DFT (r2SCAN) predicts that an O atom (bonded to 1 In, 1 Ga and 2 Zn; 3.07 Å from the defect) at an O vacancy holding one H (charge -1; as H on metal; the missing O was bonded to 1 Ga and 2 Zn; nearest metals Ga at 1.8 Å, Zn at 1.9 Å, Zn at 2.5 Å, Ga at 2.9 Å and Zn at 3.4 Å) in amorphous In-Ga-Zn oxide (In:Ga:Zn = 1:3:6) (remark: not checked against measurements; a learned potential made the glass; it may ionize in a larger cell; metals trap two of the electrons, and in HSE06 such forms are almost never as stable as charge +1; without the cell's charged background, about 0.2 eV higher per unit of positive charge; with the core hole its sign may differ) has an initial-state O 1s binding-energy shift (relative to its element's mean in the defect-free film) of -0.01 eV and an initial-state O 1s binding-energy shift (relative to the same atom without the defect) of -0.13 eV.
DFT (r2SCAN) gives an O atom (bonded to 2 In and 1 Zn; to 2 In and 2 Zn without the defect; 2.78 Å from the defect) at interstitial H (charge -1; as a hydroxyl; nearest metals Ga at 2.4 Å, In at 2.5 Å, Ga at 2.5 Å, Zn at 2.6 Å and Zn at 2.6 Å) in amorphous In-Ga-Zn-O (In:Ga:Zn = 5:1:6) (remark: not checked against measurements; a learned potential made the glass; it may ionize in a larger cell; metals trap two of the electrons, and in HSE06 such forms are almost never as stable as charge +1; includes a lasting rearrangement of the glass; without the cell's charged background, about 0.2 eV higher per unit of positive charge; with the core hole its sign may differ) an initial-state O 1s binding-energy shift (relative to its element's mean in the defect-free film) of -0.07 eV and an initial-state O 1s binding-energy shift (relative to the same atom without the defect) of 0.28 eV.
DFT (r2SCAN) gives an O atom (bonded to 3 In and 1 Zn; 3.45 Å from the defect) at an O vacancy (charge +2; the missing O was bonded to 4 In and 1 Zn; nearest metals Zn at 2.3 Å, In at 2.4 Å, In at 2.4 Å, In at 2.5 Å and In at 2.8 Å) in amorphous indium zinc oxide with an atomic In:Zn ratio of 2:1 (remark: not checked against measurements; a learned potential made the glass; includes a lasting rearrangement of the glass; without the cell's charged background, about 0.2 eV higher per unit of positive charge; with the core hole its sign may differ) an initial-state O 1s binding-energy shift (relative to its element's mean in the defect-free film) of -0.06 eV and an initial-state O 1s binding-energy shift (relative to the same atom without the defect) of -0.20 eV.
DFT (r2SCAN) predicts that an O atom (bonded to 3 Ga; 2.56 Å from the defect) at an O vacancy holding one H (charge -1; as H on metal; the missing O was bonded to 4 Ga; nearest metals Ga at 1.4 Å, Ga at 1.8 Å, Ga at 2.3 Å, Ga at 2.5 Å and Ga at 3.3 Å) in amorphous indium gallium oxide with an atomic In:Ga ratio of 1:5 (remark: not checked against measurements; a learned potential made the glass; it may ionize in a larger cell; metals trap two of the electrons, and in HSE06 such forms are almost never as stable as charge +1; without the cell's charged background, about 0.2 eV higher per unit of positive charge; with the core hole its sign may differ) has an initial-state O 1s binding-energy shift (relative to its element's mean in the defect-free film) of -0.53 eV and an initial-state O 1s binding-energy shift (relative to the same atom without the defect) of -0.47 eV.
DFT (r2SCAN) predicts that an O atom (bonded to 3 In and 1 Ga; 3.12 Å from the defect) at an O vacancy holding one H (charge -1; as H on metal; the missing O was bonded to 2 In and 1 Ga; nearest metals Ga at 1.9 Å, In at 2.1 Å, In at 2.3 Å, In at 3.2 Å and Ga at 3.3 Å) in amorphous indium gallium oxide with an atomic In:Ga ratio of 2:1 (remark: not checked against measurements; a learned potential made the glass; metals trap two of the electrons, and in HSE06 such forms are almost never as stable as charge +1; without the cell's charged background, about 0.2 eV higher per unit of positive charge; with the core hole its sign may differ) has an initial-state O 1s binding-energy shift (relative to its element's mean in the defect-free film) of 0.17 eV and an initial-state O 1s binding-energy shift (relative to the same atom without the defect) of 0.11 eV.
DFT (r2SCAN) predicts that an O atom (bonded to 3 Ga; 2.92 Å from the defect) (the lower in shift of 2 such) at an O vacancy holding two H (charge +2; as one H on metal and a hydroxyl; the missing O was bonded to 3 Ga; nearest metals Ga at 1.8 Å, Ga at 1.9 Å, Ga at 2.3 Å, Ga at 3.0 Å and Ga at 3.7 Å) in Ga₂O₃ in the amorphous phase (remark: not checked against measurements; a learned potential made the glass; without the cell's charged background, about 0.2 eV higher per unit of positive charge; with the core hole its sign may differ) has an initial-state O 1s binding-energy shift (relative to its element's mean in the defect-free film) of 0.45 eV and an initial-state O 1s binding-energy shift (relative to the same atom without the defect) of 0.03 eV.
DFT (r2SCAN) gives an O atom (neighbours Ga at 1.85 Å (which has 4 O), Zn at 1.92 Å (4 O), In at 2.06 Å (4 O); 3.03 Å from the defect) at an O vacancy (charge 0; the missing O was bonded to 1 In, 1 Ga and 1 Zn; nearest metals Ga at 1.7 Å, Zn at 1.7 Å, In at 2.9 Å, Ga at 3.1 Å and Ga at 3.2 Å) in amorphous In-Ga-Zn-O (In:Ga:Zn = 1:2:1) (remark: not checked against measurements; a learned potential made the glass; includes a lasting rearrangement of the glass; with the core hole its sign may differ) an initial-state O 1s binding-energy shift (relative to its element's mean in the defect-free film) of 0.61 eV and an initial-state O 1s binding-energy shift (relative to the same atom without the defect) of 0.37 eV.
DFT (r2SCAN) gives an O atom (bonded to 1 Ga and 3 Zn; 2.73 Å from the defect) at interstitial H (charge +1; as a hydroxyl; nearest metals Zn at 2.3 Å, Zn at 2.4 Å, Ga at 2.5 Å, Zn at 2.8 Å and Zn at 3.0 Å) in amorphous gallium zinc oxide with an atomic Ga:Zn ratio of 1:2 (remark: not checked against measurements; a learned potential made the glass; without the cell's charged background, about 0.2 eV higher per unit of positive charge; with the core hole its sign may differ) an initial-state O 1s binding-energy shift (relative to its element's mean in the defect-free film) of 0.36 eV and an initial-state O 1s binding-energy shift (relative to the same atom without the defect) of 0.08 eV.
DFT (r2SCAN) predicts that an O atom (bonded to 1 In and 3 Zn; 2.91 Å from the defect) at interstitial H (charge -1; as H on metal; nearest metals Zn at 1.7 Å, Zn at 1.7 Å, Zn at 2.6 Å, Zn at 2.7 Å and Zn at 3.0 Å) in amorphous In-Ga-Zn oxide (In:Ga:Zn = 2:1:3) (remark: not checked against measurements; a learned potential made the glass; usually not the lowest form at this charge; includes a lasting rearrangement of the glass; without the cell's charged background, about 0.2 eV higher per unit of positive charge; with the core hole its sign may differ) has an initial-state O 1s binding-energy shift (relative to its element's mean in the defect-free film) of -0.16 eV and an initial-state O 1s binding-energy shift (relative to the same atom without the defect) of 0.36 eV.
DFT (r2SCAN) gives an O atom (bonded to 2 In and 3 Zn; 3.25 Å from the defect) at an O vacancy holding one H (charge +1; as H on metal; the missing O was bonded to 4 Zn; nearest metals Zn at 1.9 Å, Zn at 1.9 Å, Zn at 2.4 Å, Zn at 3.1 Å and Zn at 3.2 Å) in amorphous indium zinc oxide with an atomic In:Zn ratio of 1:2 (remark: not checked against measurements; a learned potential made the glass; without the cell's charged background, about 0.2 eV higher per unit of positive charge; with the core hole its sign may differ) an initial-state O 1s binding-energy shift (relative to its element's mean in the defect-free film) of 0.18 eV and an initial-state O 1s binding-energy shift (relative to the same atom without the defect) of 0.01 eV.
DFT (r2SCAN) gives an O atom (bonded to 3 Ga; 3.33 Å from the defect) at interstitial H (charge +1; as a hydroxyl; nearest metals Ga at 2.3 Å, Zn at 2.4 Å, Zn at 2.8 Å, Ga at 3.0 Å and Ga at 3.3 Å) in amorphous Ga-Zn oxide (Ga:Zn = 5:1) (remark: not checked against measurements; a learned potential made the glass; without the cell's charged background, about 0.2 eV higher per unit of positive charge; with the core hole its sign may differ) an initial-state O 1s binding-energy shift (relative to its element's mean in the defect-free film) of 0.30 eV and an initial-state O 1s binding-energy shift (relative to the same atom without the defect) of 0.08 eV.
DFT (r2SCAN) gives an O atom (of a hydroxyl; neighbours Ga at 1.86 Å (which has 4 O), Zn at 2.07 Å (5 O); H at 0.969 Å; 0.97 Å from the defect) at interstitial H (charge -1; as a hydroxyl; nearest metals Ga at 2.3 Å, Zn at 2.5 Å, Zn at 3.0 Å, In at 3.2 Å and Zn at 3.4 Å) in amorphous In-Ga-Zn-O (In:Ga:Zn = 1:3:2) (remark: not checked against measurements; a learned potential made the glass; metals trap two of the electrons, and in HSE06 such forms are almost never as stable as charge +1; without the cell's charged background, about 0.2 eV higher per unit of positive charge; with the core hole its sign may differ) an initial-state O 1s binding-energy shift (relative to its element's mean in the defect-free film) of 1.07 eV and an initial-state O 1s binding-energy shift (relative to the same atom without the defect) of 1.05 eV.
DFT (r2SCAN) predicts that an O atom (of a hydroxyl; neighbours Ga at 2.03 Å (which has 6 O), Zn at 2.12 Å (5 O), In at 2.20 Å (6 O); H at 1.008 Å; 1.01 Å from the defect) at interstitial H (charge -1; as a hydroxyl; nearest metals Zn at 2.3 Å, Zn at 2.4 Å, In at 2.6 Å, Ga at 2.6 Å and Ga at 2.7 Å) in amorphous In-Ga-Zn-O (In:Ga:Zn = 2:3:1) (remark: not checked against measurements; a learned potential made the glass; metals trap two of the electrons, and in HSE06 such forms are almost never as stable as charge +1; includes a lasting rearrangement of the glass; without the cell's charged background, about 0.2 eV higher per unit of positive charge; with the core hole its sign may differ) has an initial-state O 1s binding-energy shift (relative to its element's mean in the defect-free film) of 0.21 eV and an initial-state O 1s binding-energy shift (relative to the same atom without the defect) of 0.78 eV.
DFT (r2SCAN) predicts that an O atom (bonded to 4 In; to 3 In without the defect; 3.20 Å from the defect) at an O vacancy (charge +2; the missing O was bonded to 2 In and 1 Ga; nearest metals In at 1.9 Å, In at 2.3 Å, Ga at 2.6 Å, Ga at 3.1 Å and In at 3.2 Å) in amorphous In-Ga oxide (In:Ga = 1:1) (remark: not checked against measurements; a learned potential made the glass; without the cell's charged background, about 0.2 eV higher per unit of positive charge; with the core hole its sign may differ) has an initial-state O 1s binding-energy shift (relative to its element's mean in the defect-free film) of 0.11 eV and an initial-state O 1s binding-energy shift (relative to the same atom without the defect) of 0.40 eV.
DFT (r2SCAN) gives an O atom (bonded to 1 In, 1 Ga and 1 Zn; 2.66 Å from the defect) at an O vacancy (charge +2; the missing O was bonded to 2 Ga and 1 Zn; nearest metals Zn at 2.0 Å, Ga at 2.4 Å, Ga at 3.0 Å, Zn at 3.5 Å and In at 3.6 Å) in amorphous In-Ga-Zn oxide (In:Ga:Zn = 1:4:1) (remark: not checked against measurements; a learned potential made the glass; without the cell's charged background, about 0.2 eV higher per unit of positive charge; with the core hole its sign may differ) an initial-state O 1s binding-energy shift (relative to its element's mean in the defect-free film) of -0.58 eV and an initial-state O 1s binding-energy shift (relative to the same atom without the defect) of 0.19 eV.
DFT (r2SCAN) gives an O atom (bonded to 1 Ga and 2 Zn; 3.95 Å from the defect) at interstitial H (charge +1; as a hydroxyl; nearest metals Ga at 2.3 Å, Zn at 2.6 Å, Zn at 2.6 Å, Ga at 3.1 Å and Zn at 3.1 Å) in amorphous Ga-Zn oxide (Ga:Zn = 2:1) (remark: not checked against measurements; a learned potential made the glass; without the cell's charged background, about 0.2 eV higher per unit of positive charge; with the core hole its sign may differ) an initial-state O 1s binding-energy shift (relative to its element's mean in the defect-free film) of -0.08 eV and an initial-state O 1s binding-energy shift (relative to the same atom without the defect) of 0.35 eV.